Computed values

[GGA-PBEsol] ZrNb2MoB4 [R-3m]: V/N = 12.2 Å^3/atom